DFT results

r2SCAN run on Ti3Pt4Ge4 in #215 finished: volume = 18.8 Å³/atom
r²SCAN+U run on NiMnFeF6 in #149 finished: largest atomic moment = 4.24 μB, magnetisation = 0.77 T, lead of parallel spins over the best other order = -28 meV per magnetic atom
r²SCAN+rVV10 run on Cs2NaYBi2 in #72 finished: volume = 43.0 Å³/atom
r2SCAN run on aluminum phosphate (AlPO4) in #197 finished: density = 1.42 g/cm³, energy above competing phases = 23 meV/atom, cohesive energy = 5.89 eV/atom [measured: AlPO4 (berlinite, P3121): density = 2.62 g/cm³ (298 K)]